* Bi<sub>3</sub>SbS<sub>4</sub>O<sub>4</sub> (space group Amm2, no. 38): MACE-MPA-0 (machine-learned potential) elastic Debye temperature 240.5 K
* Fe3PbSi2 (space group P-6m2): PBEsol+SOC density of states within about 0.2 eV of the Fermi level 0.935 states/eV per atom, largest spin moment on one atom 1.597 μB, largest orbital moment on one atom, in size 0.047 μB
* MgLu<sub>3</sub>O (space group Pmmm, no. 47): rVV10 density of states within about 0.2 eV of the Fermi level 0.761 states/eV per atom
* TiRuFeGe (space group F-43m, no. 216): r2SCAN (remark: without LO-TO splitting) highest zone-center phonon 273 cm-1